Formula & Space group & Case & Theory & Remark & Result \\
\hline
Cu2CdSiS4 & I-42m & - & HSE06 & - & net spin moment 0.00 Bohr magnetons per atom \\
Ag₂BeSiS₄ & I-4, no. 82 & - & r2SCAN & - & phononic thermal conductivity κph parallel to the crystallographic a axis at room temperature from the BTE at the r2SCAN level 1.52 W m-1 K-1; phonon thermal conductivity along b at room temperature from r²SCAN Boltzmann transport calculations 1.52 W m-1 K-1; κph ∥ c (300 K, BTE, r2SCAN) 1.20 W m-1 K-1; cutoff MFP giving half of the total lattice thermal conductivity at room temperature by the BTE with the r2SCAN meta-GGA 8.9 nm; isotopically pure average lattice thermal conductivity at room temperature (r2SCAN, BTE) 1.42 W m-1 K-1; τ_4ph⁻¹/τ_tot⁻¹ for heat-carrying modes (r2SCAN-BTE, T = 300 K) 29.2 % \\
Li₅TaO₅ & C2/m, no. 12 & - & r2SCANh & - & computed smallest direct gap 5.33 eV; density ρ 4.65 g/cc; energy above the lowest-energy combination of other phases 4 meV atom⁻¹ \\
Ba₂CuScO₄ & P4/mmm, no. 123 & - & r2SCAN & - & net spin moment 0.00 Bohr magnetons per atom \\
Hf₂Zr₂C₃ & C2/c, no. 15 & - & r2SCAN & - & bulk resistivity at room temperature 22.3 μΩ·cm \\
K2TbCl5 & Pnma & - & r2SCAN & - & E_f -2.51 eV per atom \\
Heusler Co2FeSn & Fm-3m & (311) surface & r2SCAN & - & surface energy γ 1.86 J m⁻² \\
Sr₄BiNTe & P4/nmm, no. 129 & - & r2SCAN+rVV10 & - & mean atomic volume 31.6 Å3/atom \\
Sr3Pt4Cd7 & C2/m & - & r2SCAN & - & E_f -0.58 eV per atom \\
Ta₂Ga₃Al₃ & P-4m2, no. 115 & - & the Boltzmann equation for a metal (on r2SCAN's electron-phonon coupling, with PBEsol's spin-orbit correction) & - & r2SCAN electron mean free path at room temperature, including any spin-orbit correction 24.1 nm; phonon contribution to the electrical resistivity at room temperature 37.09 μΩ·cm; electrical resistivity of a square nanowire 8 nm wide at room temperature (r2SCAN, with any SOC correction) 134.4 μΩ·cm; r2SCAN Drude scattering time τ of electrons at room temperature, including any SOC correction 48.4 fs; resistivity anisotropy ρ_max/ρ_min (r2SCAN, with any spin-orbit correction) 1.55; electrical resistivity due to phonon scattering at room temperature in the direction of highest conductivity (r²SCAN plus any spin-orbit coupling correction) 32.71 μΩ·cm \\
ullmannite-type IrSbSe & P2₁3, no. 198 & - & HSE06 & - & electron complexity factor (HSE06) 4.1; HSE06 electron effective mass along the lightest direction 1.57 m_0; largest principal electron effective mass (HSE06) 1.57 m_0; HSE06 minimum direct CB1–CB2 splitting near the CBM 0.03 eV; assured electron complexity factor (HSE06) 3.7; assured DOS mass md* for electrons from HSE06 2.56 m_0 \\
Cu₂AlBSe₄ & I-4, no. 82 & (110) surface plane & r2SCAN & perhaps lowered by a distortion & surface energy γ 0.76 J m⁻² \\